Calculated properties

At the GGA-PBEsol level, NiNb2 (I4/mcm, #140) (remark: without LO-TO splitting) shows a maximum zone-center phonon frequency (no LO-TO splitting) of 318 cm^-1.

At the r2SCAN meta-GGA level, SrRhGe3 (I4mm) (at 5 GPa) shows an electronic density of states near the Fermi level (within about 0.2 eV) of 0.323 states/eV per atom.

According to PET-OMat-S (machine-learned potential), NiV3Nb2 (R-3m, #166) (remark: without LO-TO splitting) has a maximum zone-center phonon frequency (no LO-TO splitting) of 341 cm^-1.

According to GGA-PBEsol, ordered InGa0.5Al0.5O3 (P-6m2, #187) (+0.8% (0001) biaxial strain) has an E_strained − E_unstrained of 1.376 meV/atom and a mean in-plane stress (negative in compression) of 2.447 GPa.

At the BEEF-vdW level, CdSnSeTe (P63mc, #186) shows a V/N of 36.7 Å³/atom.

According to PET-OMat-S (machine-learned potential), Al4AuCaGe2 (R-3m, #166) has a lowest zone-centre optic mode frequency (negative when imaginary) of 48.45 cm^-1.

According to DFT-LDA, MoNb2Si6 (C222, #21) has an electronic density of states near the Fermi level (within about 0.2 eV) of 0.340 states/eV per atom.

At the GGA-PBEsol level, CuNiGe3O8 (Cm) (-2.25% biaxial strain in the (100) plane, other dimensions held) shows a largest local magnetic moment (spin contribution) of 1.562 μ_B and a mean in-plane stress (negative in compression) of -11.54 GPa.

At the PET-OMat-S (machine-learned potential) level, NbTa2C3 (P4/nmm, #129) shows a bulk elastic modulus of 306 GPa.

According to r²SCAN+SOC, GaIn2Cd3P3Se3 (Cm, #8) has a formation energy per atom of -0.55 eV/atom.

According to DFT-LDA, CsInCl2 (R-3m) has a bulk elastic modulus of 23 GPa.

At the GGA-PBEsol level, MnCo2Zn4 (R-3m) shows a V/N of 12.1 Å³/atom.

At the GGA-PBEsol level, ordered ZnSiP0.5As1.5 (C2, #5) (+1% (001) biaxial strain) (remark: doubtful) shows a mean electronic dielectric constant ε∞ of 12.51 and a zero-frequency electronic refractive index (directional average) of 3.537.

According to MS-B86bl, Sr2PBr (I41/amd) has a harmonic average of the effective mass of holes over crystal directions of 0.918 mₑ.

At the rVV10 level, ordered Ta2.5Nb0.5S2 (Cmmm, #65) shows a bulk elastic modulus of 80 GPa.

At the GGA-PBEsol level, alpha-V2Zn2O7 shows a formation energy per atom of -2.08 eV/atom.

According to HSE06 hybrid DFT, K2FBr (R-3m, #166) has a density ρ of 2.706 g/cm^3, a mean nearest-neighbor separation of 2.920 angstrom, a cell length a of 4.209 angstrom, a c of 21.25 angstrom and a mean distance d_avg of the 3 nearest atoms from the K site of 2.821 angstrom.

At the r2SCAN meta-GGA level, SnInNi (Ima2, #46) (in the unit cell of AgInSn) shows a mean nearest-neighbor separation of 2.798 angstrom and a mean distance d_avg of the 10 nearest atoms from the Ni site of 2.917 angstrom.

At the GGA-PBEsol level, antiperovskite SnSr3O ((001) biaxial strain, ε∥ = +2.4%, ε⊥ = 0) shows a lowest zone-centre optic mode frequency (negative when imaginary) of 73.71 cm^-1.

At the HSE06 hybrid DFT level, HgCu2SiSTe3 (Cm, #8) shows an electron effective mass m* of 0.19 mₑ.

According to PET-OMAD-S (machine-learned potential), AlPd2 (I4/mmm) has a lowest zone-centre optic mode frequency (negative when imaginary) of 117.8 cm^-1.

At the r²SCAN+D3(BJ)-ATM level, GaIn4N2Sb3 (R3m, #160) shows a V/N of 24.9 Å³/atom.

According to r2SCAN meta-GGA, PbO2 (I41/amd, #141) has a lowest zone-centre optic mode frequency (negative when imaginary) of 91.49 cm^-1.

According to r2SCAN meta-GGA, Si2N2O (Cmc21, #36) (-1.5% axial strain in the [001] direction) has an E_strained − E_unstrained of 2.965 meV/atom and a longitudinal stress in uniaxial tension (+) or compression (−) of -4.961 GPa.

According to GGA-PBEsol, InCdRbI6 (P312, #149) has a V/N of 44.6 Å³/atom.

According to HSE06 hybrid DFT, Mn3Ge (Fm-3m, #225) has a magnetic moment per atom of 3.08 μ_B/atom. Experimentally, Mn3Ge (D0_22, I4/mmm) has a saturation moment per atom of 0.23 μB (298 K, composition Mn3.4Ge).

At the GGA-PBEsol level, Nb2TaC3 (P-62c, #190) (remark: doubtful: the cell and its end members may not have kept one structure) shows an alloy formation enthalpy from the P-62m parent compounds TaC and NbC of -14.68 meV/atom.

According to PET-OMat-S (machine-learned potential), wurtzite CdSe (P63mc, #186) (remark: without LO-TO splitting) has a maximum zone-center phonon frequency (no LO-TO splitting) of 175 cm^-1.

According to PET-MAD-S 1.6 (machine-learned potential), PtNb3Ta (Cmmm, #65) has a formation energy per atom of -0.24 eV/atom.

At the PET-OMat-S (machine-learned potential) level, MnTa (Pm-3m, #221) (remark: without LO-TO splitting) shows a maximum zone-center phonon frequency (no LO-TO splitting) of 216 cm^-1.

According to PET-MAD-S 1.6 (machine-learned potential), ordered Ge0.8Sn0.2S0.2Se0.8 (R3m, #160) (remark: doubtful: it relaxed to a cell whose proportions differ from the given one's by over 8%) has a Hill-averaged shear modulus GH of 19.28 GPa, an aggregate Young's modulus Y (VRH) of 47.31 GPa, a second-order elastic constant C11 of 77.47 GPa, a second-order elastic constant C12 of 20.50 GPa, a second-order elastic constant C13 of 24.13 GPa and a second-order elastic constant C33 of 22.79 GPa.

At the rVV10 level, SnVS2Se2 (P-3m1, #164) (+1% (0001) biaxial strain) shows a V/N of 22.7 Å³/atom.